Computed values

Q: What does r2SCAN molecular dynamics give for the recoil ejection of Ti from the surface of initially bare TiN(100), then modified (N replaced by 3 F: 1.4 per nm²) (kick along the outward normal to the Ti atom, which has 4 Ti-N and 1 Ti-F bonds to the surface and lies 2.04 Å below the highest atom, 0.71 nm² cell at 0 K, one trajectory after a recoil of 9.235 eV)?
A: The normal component of the Ti kinetic energy after 8.86 fs is 8.07 eV, the normal component of the Ti kinetic energy after 18.52 fs is 7.06 eV, the normal component of the Ti kinetic energy after 27.3 fs is 5.69 eV, the normal component of the Ti kinetic energy after 39.45 fs is 3.93 eV, the normal component of the Ti kinetic energy after 54.19 fs is 2.65 eV and the normal component of the Ti kinetic energy after 68.17 fs is 2.13 eV.